{"formula": "Rb2ThCl4F2", "sg": "C2/m", "xc": "r2SCAN+rVV10", "3p-projected electron count per Cl site in the occupied bands": 5.5, "barycentre of the filled part of the Cl 3p band referenced to the valence band edge Ev [eV]": -0.91, "2p-projected electron count per F site in the occupied bands": 5.4, "barycentre of the filled part of the F 2p band referenced to the valence band edge Ev [eV]": -2.79}
{"formula": "cesium copper titanium selenide CsCuTiSe₃", "sg": "P2₁/m", "xc": "r2SCAN+rVV10", "5p-projected electron count per Cs site in the occupied bands": 6.0, "barycentre of the filled part of the Cs 5p band referenced to the valence band edge Ev [eV]": -9.21, "3d-projected electron count per Cu site in the occupied bands": 9.7, "barycentre of the filled part of the Cu 3d band referenced to the valence band edge Ev [eV]": -2.67, "3d-projected electron count per Ti site in the occupied bands": 2.6, "barycentre of the filled part of the Ti 3d band referenced to the valence band edge Ev [eV]": -2.95}
{"formula": "Nb₄GeC₂As", "sg": "P6̄m2", "xc": "r²SCAN", "2p-projected electron count per C site in the occupied bands": 3.2, "band center ε_2p − EF of occupied C states [eV]": -4.66, "4s-projected electron count per As site in the occupied bands": 1.5, "band center ε_4s − EF of occupied As states [eV]": -11.99, "4p-projected electron count per As site in the occupied bands": 3.6, "band center ε_4p − EF of occupied As states [eV]": -4.09}
{"formula": "C₂₄H₃₄Cl₄N₂O₄Ti", "sg": "P1̄", "xc": "r2SCAN+rVV10", "2p-projected electron count per C site in the occupied bands": 2.8, "barycentre of the filled part of the C 2p band referenced to the valence band edge Ev [eV]": -4.89, "2p-projected electron count per O site in the occupied bands": 4.5, "barycentre of the filled part of the O 2p band referenced to the valence band edge Ev [eV]": -3.85, "3p-projected electron count per Cl site in the occupied bands": 5.5, "barycentre of the filled part of the Cl 3p band referenced to the valence band edge Ev [eV]": -1.82}
{"formula": "Li2Ba2UO6", "sg": "R-3m", "xc": "r²SCAN", "5p-projected electron count per Ba site in the occupied bands": 5.9, "barycentre of the filled part of the Ba 5p band referenced to the valence band edge Ev [eV]": -11.15, "6d-projected electron count per U site in the occupied bands": 1.8, "barycentre of the filled part of the U 6d band referenced to the valence band edge Ev [eV]": -2.87, "5f-projected electron count per U site in the occupied bands": 2.5, "barycentre of the filled part of the U 5f band referenced to the valence band edge Ev [eV]": -1.65}
{"formula": "cesium silver yttrium fluoride Cs₃Ag₂YF₉", "sg": "P3̄m1", "xc": "r²SCAN", "5p-projected electron count per Cs site in the occupied bands": 5.9, "band center ε_5p − EF of occupied Cs states [eV]": -7.18, "4d-projected electron count per Ag site in the occupied bands": 9.6, "band center ε_4d − EF of occupied Ag states [eV]": -2.22, "4d-projected electron count per Y site in the occupied bands": 1.0, "band center ε_4d − EF of occupied Y states [eV]": -4.76}
{"formula": "lanthanum osmium oxide La₃Os₂O₁₀", "sg": "C2/m", "xc": "r²SCAN", "5d-projected electron count per La site in the occupied bands": 1.1, "barycentre of the filled part of the La 5d band referenced to the valence band edge Ev [eV]": -3.97, "4f-projected electron count per La site in the occupied bands": 0.2, "barycentre of the filled part of the La 4f band referenced to the valence band edge Ev [eV]": -2.92, "5d-projected electron count per Os site in the occupied bands": 5.2, "barycentre of the filled part of the Os 5d band referenced to the valence band edge Ev [eV]": -5.39}
{"formula": "cesium silver manganese chloride CsAgMnCl₄", "sg": "P2₁/m", "xc": "r2SCAN+U+rVV10", "5p-projected electron count per Cs site in the occupied bands": 6.0, "barycentre of the filled part of the Cs 5p band referenced to the valence band edge Ev [eV]": -7.06, "4d-projected electron count per Ag site in the occupied bands": 9.9, "barycentre of the filled part of the Ag 4d band referenced to the valence band edge Ev [eV]": -1.69, "3d-projected electron count per Mn site in the occupied bands": 5.2, "barycentre of the filled part of the Mn 3d band referenced to the valence band edge Ev [eV]": -2.92}